Computed values

Compound, Symmetry, System, Functional, Remark, Result
AbA-BcB-CbC-stacked WSe2/MoSe2/WSe2 heterotrilayer (bottom layer first), -, "atomic planes listed from the bottom, A/B/C for anions, layers strained to share one in-plane unit cell", optB86b-vdW, not checked against measurements, VBM relative to the vacuum level above -5.174 eV; E_CBM − E_vac (top side) -4.063 eV
OH⁻ attack on Si(SiH3)3–F (molecular model of silicon after a halogen etch) in water with rupture of the Si–F bond, -, "microsolvated by 3 extra waters, 1 mol/L etchant, associative route", DLPNO-CCSD(T)/CBS//B3LYP-D4 plus ωB97M-V/SMD solvation, this method missed its lab check, Gibbs free energy of the reactant complex relative to the separated reactants at 25 °C 28.2 kJ mol⁻¹; ΔG(separated reactants → intermediate adduct) at 25 °C -6.9 kJ mol⁻¹; G(TS2) − G(separated reactants) for the Si–F bond-breaking step at 25 °C 1.1 kJ mol⁻¹; Gibbs energy ΔG of the post-reactive complex relative to the reactants at infinite separation (25 °C) -33.4 kJ mol⁻¹
the gas-phase addition VOCl3 + NH3 → V(NH2)(OH)Cl3, -, -, transition-state theory with Eckart tunneling on PW6B95-D3(BJ)//ωB97X-D3(BJ), not checked against measurements; may be far slower at low pressure, base-10 logarithm of the limiting high-pressure rate constant k∞ in cm³ molecule⁻¹ s⁻¹ at 100 °C -36.8; base-10 logarithm of the limiting high-pressure rate constant k∞ in cm³ molecule⁻¹ s⁻¹ at 200 °C -32.0; base-10 logarithm of the limiting high-pressure rate constant k∞ in cm³ molecule⁻¹ s⁻¹ at 300 °C -28.7; base-10 logarithm of the limiting high-pressure rate constant k∞ in cm³ molecule⁻¹ s⁻¹ at 400 °C -26.4
"In-Ga-Zn oxide (amorphous, 5:1:3 metal atomic ratio)", -, "O atom (neighbours In at 2.08 Å (which has 5 O), In at 2.16 Å (6 O), In at 2.19 Å (5 O), In at 2.33 Å (6 O); 2.54 Å from the defect) at an O vacancy (charge 0; the missing O was bonded to 3 In and 1 Zn; nearest metals Zn at 1.6 Å, In at 2.0 Å, In at 2.2 Å, In at 2.4 Å and In at 3.6 Å), broadening = 1 eV, energy calibrated to expt. ZnO peak", r²SCAN with a full core hole, not checked against measurements; a learned potential made the glass; it may ionize in a larger cell, O K-edge XAS peak cross-section (1st of 3 peaks) 0.93 Mb; O K-edge absorption cross section at the 2nd of 3 peaks 0.72 Mb; maximum cross-section of the 3rd of 3 peaks in the O K-edge absorption spectrum 0.61 Mb
"polar orthorhombic (Pca21) ZrO2 with Y on 6.25% of the cation sites, compensating vacancies on 1.56% of the O sites and uncompensated vacancies on 3.12% of the O sites", -, "stress-free, one quasi-random Zr30Y2O61 cell, uniform polarization reversal with oxygen crossing the cation planes, through Pbcm", HSE06 on r²SCAN+rVV10 geometries, not checked against measurements, energy barrier for polarization reversal 160.7 meV per formula unit
ZnCl2 on fluorinated bixbyite In2O3(111) (10.1 F/nm²), -, "non-dissociative adsorption, θ = 0.56 nm⁻²", ωB97M-V//r²SCAN+rVV10, not checked against measurements; one of several forms of this termination, ΔE_ads (negative means binding) -2.01 eV
gas-phase dissociative ionization e⁻ + MgH(iPr) → MgH⁺ + iPr + 2 e⁻, -, -, ωB97M-V//ωB97X-D3(BJ), not checked against measurements, 0 K thermochemical threshold energy 9.07 eV
amorphous Si3N4 with 4.3×10¹⁴ cm⁻² NH2 and 4.3×10¹⁴ cm⁻² NH, -, "reaction N-H* + MoO2Cl2 → N-MoO2Cl* + HCl at a full inhibitor layer of hexafluoroacetylacetone (enol) (bound by Hhfac + NH2* → C5HO2F6* + NH3; 1.7 per nm²), 1.16 nm² supercell, gas pressure 10 Pa", transition-state theory on rev-vdW-DF2//r²SCAN+rVV10, not checked against measurements; its edge-sharing tetrahedra may be unusually reactive; one patch of a glass that a learned potential made; the slab has a lower form; with estimated vibrations, "log₁₀ of the net reaction rate per surface site (s⁻¹) at 250 °C, side reactions ignored -8.2; log₁₀ of the net reaction rate per surface site (s⁻¹) at 400 °C, side reactions ignored -6.6; log₁₀ of the net reaction rate per surface site (s⁻¹) at 550 °C, side reactions ignored -5.6"
Cl-terminated Si(110), -, "neutral Ga atom on Si's site, in-plane supercell area 1.25 nm²", HSE06-D3(BJ)//r²SCAN+rVV10, r2SCAN+rVV10 missed its lab check; includes the strain of a crowded layer, "E(top layer) − E(layer 6) 0.07 eV; segregation energy from the sixth to the fourth atomic layer, negative if favourable 0.00 eV; segregation energy from the sixth atomic layer to the top atomic layer, with that site's Cl gone to the gas as ½ Cl2 (negative if favourable) 0.88 eV"
a-InGaZnO4 (cooling rate 270 K/ps), -, "O atom (bonded to 2 Ga and 1 Zn; to 1 In, 1 Ga and 1 Zn without the defect; 3.92 Å from the defect) at an O vacancy holding one H (charge +1; as H on metal; the missing O was bonded to 1 In, 1 Ga and 2 Zn; nearest metals Zn at 1.6 Å, In at 2.2 Å, Zn at 2.6 Å, Ga at 3.1 Å and In at 3.4 Å)", HSE06 on r²SCAN geometries, such values missed their lab check; a learned potential made the glass; includes a lasting rearrangement of the glass, electric quadrupole coupling constant C_Q of the O-17 nucleus 4.89 MHz
4H-SiC, P63mc, "Mo on Si's site, 4H polytype, quasi-cubic (k) Si site, charge +2, no free-carrier scattering, 1e20 defects/cm³, averaged over directions", HSE06 (partly with r²SCAN force constants) + T-matrix and Boltzmann transport, "the same calculation in r2SCAN missed its lab check on dopants that give free carriers; the defect's scattering is probably a little low; from a small supercell, whose images affect the defect strongly", phonon thermal conductivity at 300 K with defect-induced force-constant changes but no mass difference 301 W/m-K
orthorhombic InNa2, C2221, "geometry optimized at the r²SCAN level, axis convention a < c < b", LAK + Boltzmann transport with a constant mean free path, "the same calculation in r2SCAN missed its lab check; its Fermi surface is small, so slight doping could change this greatly", "ordinary Hall coefficient R0 at 295 K in a weak field parallel to a (negative for electron-like carriers) -71.2 ×10⁻¹⁰ m³/C; ordinary Hall effect (OHE) coefficient in a weak b-axis magnetic field at 295 K (negative for electrons) -170 ×10⁻¹⁰ m³/C; low-field ordinary RH (295 K, H ∥ c) -228 ×10⁻¹⁰ m³/C; low-field ordinary Hall constant at 295 K, averaged over field directions (positive if hole-like) -156 ×10⁻¹⁰ m³/C"
gas-phase dissociative ionization e⁻ + Mo(NtBu)2Me2 → Mo(NtBu)Me2⁺ + NtBu + 2 e⁻, -, -, B2GP-PLYP-D3(BJ)//ωB97X-D3(BJ), not checked against measurements, 0 K thermochemical threshold energy 11.84 eV
"freestanding HfO2 membrane with (001) faces and 2 cation layers, derived from the centrosymmetric Pbcn polymorph", -, "indices in the a, b, c = 4.9, 5.7, 5.2 Å setting, adsorbate-free", r²SCAN on r²SCAN+rVV10 geometries, "not checked against measurements; the film left that phase as it relaxed, and what it became depends on the search", "surface excess energy per unit area relative to the parent crystal, averaged over both sides 1.484 J m⁻²; ΔE vs. bulk monoclinic (P21/c) 1387.9 meV per cation; abs(E_vac(top face) − E_vac(bottom face)) 0.00 eV"
aqueous equilibrium [ZnF3(H2O)2]⁻ + F⁻ ⇌ [ZnF4]²⁻ + 2 H2O, -, -, PBE0-D3(BJ)/SMD//B3LYP-D4 with no outer waters, the same calculation in ωB97M-V/SMD missed its lab check; the method's mean absolute error on like measurements is 8.8 log units, common logarithm of the equilibrium binding constant at 25 °C 11.9
reaction Zn(C2H5)(dmap)* → Zn(C2H5)* + dmap* on Cu(111), -, dmap: 1-dimethylamino-2-propoxide, rev-vdW-DF2, DFT didn't follow the whole path, "zinc-nitrogen distance in the activated complex (bond being broken) 3.06 Å; magnitude of the imaginary vibrational wavenumber at the saddle point, slab kept rigid 36 cm-1; net adsorbate charge at the transition state from Bader analysis -0.36 e; zero-point energy contribution to the forward activation barrier -0.01 eV"